Crystal	Symmetry	System	Theory	Remark	Result
monoclinic HfO2	P21/c	Nb_Hf–Ba_Hf, charge -1, atom: Nb with 7 O at 1.87 to 2.37 Å, part of the defect	r2SCAN	-	ground-state q_Bader(Nb) 2.79 e
amorphous In-Zn mixed oxide with a molar In-to-Zn ratio of 2:1	-	O atom (bonded to 3 In and 1 Zn; to 2 In and 1 Zn without the defect; 3.00 Å from the defect) at an O vacancy holding one H (charge -1; as H on metal; the missing O was bonded to 3 In; nearest metals In at 1.9 Å, In at 2.0 Å, In at 2.7 Å, Zn at 3.0 Å and Zn at 3.1 Å)	LAK on r²SCAN geometries	such values missed their lab check; a learned potential made the glass; it may ionize in a larger cell; metals trap two of the electrons, and in HSE06 such forms are almost never as stable as charge +1	¹⁷O QCC (C_Q) 3.03 MHz
HfSiO4	I41/amd	F on O's site next to interstitial H, charge -1, spin 1/2, about C1 symmetry, nucleus: Si with 4 O at 1.62 to 1.63 Å, 2.98 Å from the atom with the most spin	DD-PBE0 on HSE06 geometries	this charge is never the stable one	spin density integrated over the atom's Voronoi cell 0.002 electrons
HfC	Fm-3m	iridium diffusing by the vacancy mechanism, Hf-site substitutional–vacancy pair, vacancy also on the Hf site	RPBE on r²SCAN geometries	not checked against measurements	vacancy–solute binding energy, positive for attraction 1.31 eV
α-cristobalite SiO2(101) surface with 4.9 single silanol groups/nm²	-	reaction Sn-O-H* + SiCl4 → Sn-O-SiCl3* + HCl (next cycle's ligand exchange; following O-H* + SnCl4 → O-SnCl3* + HCl and then O-SnCl3* + H2O → O-SnCl2(OH)* + HCl and then O-SnCl2(OH)* + H2O → O-SnCl(OH)2* + HCl and then O-SnCl(OH)2* + H2O → O-Sn(OH)3* + HCl; the grafted Sn is bonded to one O and one OH of the surface), cell area 1.63 nm²	transition-state theory on r²SCAN+rVV10	this method missed its lab check on barriers; a higher saddle may lie on the way; the starting surface has a lower form	common logarithm of the reaction rate in s⁻¹ per open site under 1 Torr of reactant gas at 100 °C 1.3; common logarithm of the reaction rate in s⁻¹ per open site under 1 Torr of reactant gas at 200 °C 1.1; common logarithm of the reaction rate in s⁻¹ per open site under 1 Torr of reactant gas at 300 °C 1.1; common logarithm of the reaction rate in s⁻¹ per open site under 1 Torr of reactant gas at 400 °C 1.0; decadic logarithm of the unimolecular rate constant (s⁻¹) for reaction of the adsorbed complex at 100 °C 5.9; decadic logarithm of the unimolecular rate constant (s⁻¹) for reaction of the adsorbed complex at 200 °C 7.0
inward N diffusion at stepped Ir(211)	-	N coverage 9.6 nm⁻² (7 per cell), least strongly bound atom, lowest-energy subsurface site at depth ≤ 2.15 Å → lowest-energy site at depth 2.15–4.3 Å, others stay on the surface	r²SCAN+rVV10 on rescaled rev-vdW-DF2 geometries	not checked against measurements	overall electronic energy barrier (w/o ZPVE) 1.81 eV
α-Al2O3	-	v_Al–Zn_Al, charge -2, spin 1, about C1 symmetry, nucleus: Al with 6 O at 1.80 to 2.06 Å, 1.87 Å from the atom with the most spin	HSE06	the isotropic part lacks core polarization	²⁷Al isotropic hyperfine coupling constant -9.58 MHz; ²⁷Al anisotropic hyperfine constant b (A∥ = a + 2b) 0.58 MHz
GaH3···AlH2F product complex formed by gas-phase ligand exchange between GaH2F and AlH3	-	calculated as a singlet	r²SCAN-D4//ωB97X-D3(BJ)	not checked against measurements	H − H(separated reactants) at 298 K -214.9 kJ mol⁻¹
reaction Hf(CH3O)(MeCp)2(CH3)* → Hf(CH3O)(MeCp)2(CH2)* + H* on Hf/N-terminated HfN(100)	-	-	harmonic transition-state theory on RPBE//rev-vdW-DF2	the reactant is unbound in this method, so this means little	log10 k_fwd (s⁻¹) at 200 °C 1.9; log10 k_fwd (s⁻¹) at 300 °C 3.8; log10 k_fwd (s⁻¹) at 400 °C 5.1
RuAl	Pm-3m	P randomly substituted for Al, defect-to-lattice-site ratio 6.1:100, corresponding to 12% of the aluminum positions	PBEsol	-	electronic density of states at the Fermi energy, N(EF) 0.70 states/(eV atom)
reaction MoCp(CO)(NO)* → Mo(CO)(NO)* + (Cp)* on Mo(111)	-	-	harmonic transition-state theory on RPBE//rev-vdW-DF2	DFT didn't follow the whole path	log10 k_fwd (s⁻¹) at 200 °C -1.8; log10 k_fwd (s⁻¹) at 300 °C 0.8; log10 k_fwd (s⁻¹) at 400 °C 2.7; base-10 logarithm of the per-site reverse rate constant in s⁻¹ at 300 °C and unit coverages -0.3
the aqueous cleavage of the Si-O bond of SiF3-OSiH3 (a cluster model of SiO2) by HF2⁻	-	1 further explicit water, etchant at 1 mol/L, associative path	DLPNO-CCSD(T)/CBS//B3LYP-D4 plus ωB97M-V/SMD solvation	this method missed its lab check; with so few waters the separated reactants lie too high, so the etchant seems too reactive	Gibbs free energy of the first intermediate (adduct) relative to the separated reactants at 25 °C -21.0 kJ mol⁻¹; ΔG(separated reactants → transition state 2) for forming the Si–O bond at 25 °C -0.1 kJ mol⁻¹; free energy of intermediate 2 (an adduct) with respect to the isolated reactants at 25 °C -6.6 kJ mol⁻¹; Gibbs energy ΔG at 25 °C of the third TS referenced to the separated reactants (Si–O bond rupture accompanied by 2 hydrogen transfers) 10.6 kJ mol⁻¹; ΔG(separated reactants → product complex) at 25 °C -31.3 kJ mol⁻¹
bare Si(100)-p(2×2) with buckled dimers	-	reaction AlMe2* → AlMe* + Me* (further dissociation; following AlMe3 → AlMe2* + Me*; the grafted Al is bonded to two Si of the surface), cell area 1.18 nm²	HSE06-D3(BJ)//r²SCAN+rVV10	not checked against measurements	energy barrier 0.51 eV; Ea,rev 1.31 eV
P-4m2 GaAlAs2 doped with 1.4×10²¹ cm⁻³ Cd (12.5% of the Al sites)	-	ordered alloy supercell, periodic charge-neutral doping, pristine r2SCAN lattice constants, SOC not included	TASK on r²SCAN geometries	not checked against measurements	M_rms·V_cell for dopant scattering of holes (q = 0.78 Å⁻¹, states 0.23 eV from Ev) 120 eV Å³
MoSi2	I4/mmm	vanadium replacing molybdenum, chemical potentials bounded by the elemental phases or spontaneous vacancy formation, competing compounds not considered	RPBE on r²SCAN geometries	not checked against measurements; may not be converged with the cell's size	V impurity formation energy in the Mo-rich limit, referenced to bulk V 0.15 eV; V impurity formation energy in the Si-rich limit, referenced to bulk V -1.23 eV
gas-phase ion-pair formation e⁻ + Mo(C2Me2)(CO)5 → Mo(C2Me2)(CO)4⁻ + CO⁺ + e⁻	-	C2Me2: 2-butyne	ωB97M-V//ωB97X-D3(BJ)	not checked against measurements	thermodynamic threshold (T = 0 K) 14.34 eV